DFT results

Task: estimate the HSE06 result for a Si dangling bond (backed by two Si and one Ge, a centre of the Pb family) with added SH near the interface of SiO2 on Si0.75Ge0.25(001) coherently strained to Si (in the Si0.75Ge0.25, 0.9 Å away from interface 1) (remark: one site in one model; the site was built around H, so may be tight; a lower structure may be missing; its depth differs with its charge; not checked against measurements).
Answer: passivation reaction energy (negative if exothermic) exchanging atoms with orthorhombic S8 and H2 molecules (Fermi level at mid-gap of Si0.75Ge0.25) -1.52 eV and reaction energy of passivation by H2S with 1/2 H2 released (negative if exothermic), EF at mid-gap of Si0.75Ge0.25 -1.10 eV

Q: What does HISS give for a Ga dangling bond (backed by three N) with added SH near the interface of SiO2 on the polar faces of Al0.25Ga0.75N (0.6 Å into the Al0.25Ga0.75N from interface 1, the metal face, (0001), of Al0.25Ga0.75N against SiO2) (remark: one site in one model; the site was built around H, so may be tight; a lower structure may be missing; the passivant also bonds to other atoms; a nearby site is lower; a lower state of another sort isn't counted; its depth differs with its charge; not checked against measurements)?
A: The passivation reaction energy (negative if exothermic) exchanging atoms with orthorhombic S8 and H2 molecules (Fermi level at mid-gap of Al0.25Ga0.75N) is -0.25 eV and the reaction energy of passivation by H2S with 1/2 H2 released (negative if exothermic), EF at mid-gap of Al0.25Ga0.75N is 0.25 eV.